We ran PBEsol on ZnSiN$_2$ (zinc silicon nitride) (space group P3m1) and found that its hole conductivity effective mass (directional harmonic mean) is 0.638 m_e, its Voigt–Reuss–Hill shear modulus is 94.94 GPa, its isotropic Young's modulus in the Voigt–Reuss–Hill (VRH) scheme is 243.3 GPa, its c$_{11}$ is 321.7 GPa and its c$_{12}$ is 126.7 GPa.

When Cs$_4$Si$_2$As$_3$P (space group Cm) is calculated with PBE+D3(BJ), the hole conductivity effective mass (directional harmonic mean) is 0.657 m_e.

We ran rSCAN on CsSnI$_2$Br perovskite (space group P4/mmm) and found that its hole conductivity effective mass (directional harmonic mean) is 0.051 m_e.

We ran PBE+D3 on a 2D sheet of BiSb$_3$Te$_6$ (space group Cm) (1L) and found that its hole conductivity effective mass (directional harmonic mean) is 0.246 m_e.